When orthorhombic Sc3Cu3Ga8 in #71 is calculated with DFT-r2SCAN, the R(450 nm) is 57 %, the R(550 nm) is 59 %, the R(633 nm) is 58 % and the R(650 nm) is 59 %. When monoclinic La6SiP2Te3 in #12 is calculated with r2SCAN+rVV10, the R(450 nm) is 32 %, the R(550 nm) is 28 %, the R(633 nm) is 23 % and the R(650 nm) is 23 %. We ran DFT-r2SCAN on hexagonal LaSi10 in #194 and found that its R(450 nm) is 65 %, its R(550 nm) is 68 %, its R(633 nm) is 67 % and its R(650 nm) is 67 %. When Cu5ZnGa2 in P4/mmm is calculated with DFT-r2SCAN, the R(450 nm) is 55 %, the R(550 nm) is 48 %, the R(633 nm) is 42 % and the R(650 nm) is 59 %. When tetragonal ScCu4Zn2 in #139 is calculated with DFT-r2SCAN, the R(450 nm) is 46 %, the R(550 nm) is 60 %, the R(633 nm) is 69 % and the R(650 nm) is 70 %. We ran r2SCAN+rVV10 on LaBiS in I4/mmm and found that its R(450 nm) is 33 %, its R(550 nm) is 46 %, its R(633 nm) is 44 % and its R(650 nm) is 47 %. When tetragonal ScZn12 in #139 is calculated with DFT-r2SCAN, the R(450 nm) is 69 %, the R(550 nm) is 65 %, the R(633 nm) is 59 % and the R(650 nm) is 59 %. When monoclinic La4SiSbS2 in #10 is calculated with r2SCAN+rVV10, the R(450 nm) is 33 %, the R(550 nm) is 30 %, the R(633 nm) is 29 % and the R(650 nm) is 29 %. We ran DFT-r2SCAN on tetragonal CaCu12 in #139 and found that its R(450 nm) is 57 %, its R(550 nm) is 61 %, its R(633 nm) is 69 % and its R(650 nm) is 71 %. When tetragonal GaZrSe in #139 is calculated with DFT-r2SCAN, the R(450 nm) is 41 %, the R(550 nm) is 42 %, the R(633 nm) is 46 % and the R(650 nm) is 47 %. When tetragonal LaMgAu2Zn in #119 is calculated with DFT-r2SCAN, the R(450 nm) is 49 %, the R(550 nm) is 63 %, the R(633 nm) is 63 % and the R(650 nm) is 65 %. When Ca4PdAg in C2/c is calculated with DFT-r2SCAN, the R(450 nm) is 53 %, the R(550 nm) is 73 %, the R(633 nm) is 74 % and the R(650 nm) is 75 %. When tetragonal YMnRuSi2 in #119 is calculated with DFT-r2SCAN, the R(450 nm) is 44 %, the R(550 nm) is 49 %, the R(633 nm) is 54 % and the R(650 nm) is 53 %. We ran DFT-r2SCAN on tetragonal LaRuAsN in #129 and found that its R(450 nm) is 36 %, its R(550 nm) is 35 %, its R(633 nm) is 34 % and its R(650 nm) is 35 %. We ran DFT-r2SCAN on orthorhombic VCrCoIr in #47 and found that its R(450 nm) is 61 %, its R(550 nm) is 63 %, its R(633 nm) is 63 % and its R(650 nm) is 63 %. When tetragonal YZrRh2 in #123 is calculated with DFT-r2SCAN, the R(450 nm) is 37 %, the R(550 nm) is 41 %, the R(633 nm) is 49 % and the R(650 nm) is 50 %. We ran DFT-r2SCAN on La2MgPd5 in I4mm and found that its R(450 nm) is 43 %, its R(550 nm) is 45 %, its R(633 nm) is 50 % and its R(650 nm) is 51 %. We ran DFT-r2SCAN on cubic HfTiRuIr in #216 and found that its R(450 nm) is 50 %, its R(550 nm) is 49 %, its R(633 nm) is 48 % and its R(650 nm) is 47 %. When tetragonal Ca2PdPt3As4 in #115 is calculated with DFT-r2SCAN, the R(450 nm) is 33 %, the R(550 nm) is 46 %, the R(633 nm) is 62 % and the R(650 nm) is 64 %. When PdSe2 in Pnnm is calculated with DFT-r2SCAN, the R(450 nm) is 41 %, the R(550 nm) is 48 %, the R(633 nm) is 48 % and the R(650 nm) is 47 %. We ran DFT-r2SCAN on hexagonal SrPtAl9 in #194 and found that its R(450 nm) is 69 %, its R(550 nm) is 65 %, its R(633 nm) is 66 % and its R(650 nm) is 65 %. When trigonal SrMgAu2Zn2 in #164 is calculated with DFT-r2SCAN, the R(450 nm) is 42 %, the R(550 nm) is 67 %, the R(633 nm) is 65 % and the R(650 nm) is 68 %. We ran DFT-r2SCAN on LaYRh2Ga2 in P-3m1 and found that its R(450 nm) is 51 %, its R(550 nm) is 54 %, its R(633 nm) is 56 % and its R(650 nm) is 56 %. We ran DFT-r2SCAN on tetragonal Pt3Cu4Au in #139 and found that its R(450 nm) is 57 %, its R(550 nm) is 58 %, its R(633 nm) is 63 % and its R(650 nm) is 65 %. When tetragonal ZrNb2Ga2 in #127 is calculated with DFT-r2SCAN, the R(450 nm) is 47 %, the R(550 nm) is 47 %, the R(633 nm) is 48 % and the R(650 nm) is 49 %. We ran DFT-r2SCAN on rhombohedral Co3AuSi6 in #166 and found that its R(450 nm) is 38 %, its R(550 nm) is 42 %, its R(633 nm) is 46 % and its R(650 nm) is 48 %. When rhombohedral Ag4Bi3GeTe8 in #166 is calculated with r2SCAN+rVV10, the R(450 nm) is 74 %, the R(550 nm) is 72 %, the R(633 nm) is 67 % and the R(650 nm) is 66 %. When cubic Ba2CaReO6 in #225 is calculated with DFT-r2SCAN, the R(450 nm) is 17 %, the R(550 nm) is 13 %, the R(633 nm) is 12 % and the R(650 nm) is 11 %. When HfNiRuAl in F-43m is calculated with DFT-r2SCAN, the R(450 nm) is 43 %, the R(550 nm) is 41 %, the R(633 nm) is 43 % and the R(650 nm) is 43 %. We ran DFT-r2SCAN on YMgNi2Ge2 in P-3m1 and found that its R(450 nm) is 34 %, its R(550 nm) is 42 %, its R(633 nm) is 47 % and its R(650 nm) is 48 %. We ran DFT-r2SCAN on Ca3Ir2C in C2/c and found that its R(450 nm) is 38 %, its R(550 nm) is 42 %, its R(633 nm) is 43 % and its R(650 nm) is 43 %. We ran r2SCAN+rVV10 on rhombohedral Ca2SnS in #166 and found that its R(450 nm) is 36 %, its R(550 nm) is 45 %, its R(633 nm) is 51 % and its R(650 nm) is 52 %.